## Y2Au4Zn3 [Cmce, No. 64]
r2SCAN results
N(E_F): 0.46 per eV per atom

## Ce5Y3N8 [R-3m]
r2SCAN results
main component V_zz of the EFG tensor at Y: 0.52 ×10²¹ V/m²
electric field gradient asymmetry η at the yttrium nucleus: 0.40

## Mg2SiS4 [I-42m, No. 121]
r2SCAN results
in-plane electron effective mass m*_ab: 1.1 mₑ
electron effective mass along [001]: 0.60 mₑ

## Mg2Cr2O7 [C2/m]
r2SCAN+U results
mean atomic volume: 11.7 Å3/atom